Compound	Space group	System	Theory	Remark	Result
hexagonal CrHf4N3	P63/mmc	Ti(Hf) defect (3-fold site), 4.17% Ti	PBEsol+DMFT	-	largest persistent d-electron local moment in the paramagnet 3.313 Bohr magnetons; largest instantaneous d-shell moment m_inst 3.645 Bohr magnetons
Ti2NbSb	P4/mmm	(110) surface, 9.7 Å film	HSE06	-	near-Fermi-level density of states (DOS, window half-width ≈ 0.2 eV) 0.595 states/eV per atom
(111) cubic ZrRb2Br6 surface	Fm-3m	18.4 Å film	r2SCAN	-	surface energy 0.07 J/m2
rhombohedral ordered Hf1.5Zr0.5C	R-3m	-	r2SCAN	-	near-Fermi-level density of states (DOS, window half-width ≈ 0.4 eV) 0.528 states/eV per atom
Ca2Mn3O8	C2/m	-	PBEsol	not the ground state	net magnetization 0.69 Bohr magnetons per atom
MgCd2Te3	Cc	Pb substituting for Cd (site 2 of 2), 1 in 12	N12	doubtful: it includes the strain energy of another functional's geometry	energy of substitution 0.73 eV
CoNiAs	F-43m	Cu substituting for Co, 1 in 8	r2SCAN	doubtful	a-axis length 5.416 angstrom; average nearest-neighbor distance at the 4-coordinate dopant site 2.410 angstrom; volume change per atom 2.735 %
triclinic GaSe2	P-1	isolated sheet, 4 layers	TPSS	-	electron affinity 4.09 eV